DFT results

1. Y-Ni-Zn compound YNiZn (Pmma, no. 51): r2SCAN absorption of a small sphere in water (400 to 700 nm) 18 μm²/μm³, absorption of a small sphere in water (700 to 1350 nm) 5.3 μm²/μm³
2. ScFeRuSi₂ (scandium iron ruthenium silicide) (I-4m2, no. 119): r2SCAN absorption of a small sphere in water (400 to 700 nm) 16 μm²/μm³, absorption of a small sphere in water (700 to 1350 nm) 4.7 μm²/μm³